Simulation summary

* La₂Au in P3̄m1: PBEsol ρλ perpendicular to the c-axis 17.45 10⁻¹⁶ Ω m², ρλ along the c-axis 12.28 10⁻¹⁶ Ω m², Hill-averaged Poisson ratio 0.320, polycrystalline P-wave velocity 2.409 km/s, transverse acoustic velocity vT in polycrystalline form 1.239 km/s, θD^el 132.0 K